First-principles data

reaction Rh(Me-amd)(CO)2* → Rh(CO)2* + Me-amd* on Rh(111) precovered with 10.2 O per nm², 1.57 nm² cell, Me-amd: N,N'-dimethylacetamidinate by optB88-vdW//rev-vdW-DF2 (remark: the same calculation in rev-vdW-DF2 missed its lab check on clean surfaces' barriers; DFT didn't follow the whole path; it binds differently on the clean surface) → energy of the transition state less that on the clean surface, both relative to the gas 2.34 eV